DFT results

HISS gives the (001) C$_5$Hf$_2$NbTa$_2$ surface (I4/mmm, No. 139) (11.2-Å-thick slab) a theoretical band gap E$_g$ of 0.00 eV.

TM gives FeGeTa (Pnma, No. 62) a theoretical band gap E$_g$ of 0.00 eV.

HSE06 hybrid DFT gives the (010) Hg$_2$ORb$_4$ surface (C2/m, No. 12) (8.5-Å-thick slab) (remark: doubtful: the cells may differ in a second way, such as a distortion that only some of them made, so their differences needn't come from the stated change) a theoretical band gap E$_g$ of 0.19 eV.

DFT (PBEsol) predicts that the (11$\bar{2}$0) C$_2$GaGeHf$_4$ surface (P$\bar{6}$m2, No. 187) (6.5-Å-thick slab) has a theoretical band gap E$_g$ of 0.00 eV.

r²SCAN+SOC predicts that AsBa$_2$GaSn (P2$_1$/m, No. 11) (remark: doubtful: the gap is so narrow that the bands may be crossed or inverted) has a theoretical band gap E$_g$ of 0.06 eV.

HISS gives the (100) Al$_6$As$_5$P surface (C2, No. 5) (6.0-Å-thick slab) a theoretical band gap E$_g$ of 1.28 eV.

HSE06 hybrid DFT predicts that the (110) Ag$_2$InY$_3$ surface (P4/mmm, No. 123) (10.2-Å-thick slab) has a theoretical band gap E$_g$ of 0.00 eV.

r2SCAN meta-GGA predicts that the (11$\bar{2}$0) MoN$_2$V surface (P$\bar{6}$m2, No. 187) (8.4-Å-thick slab) has a theoretical band gap E$_g$ of 0.00 eV.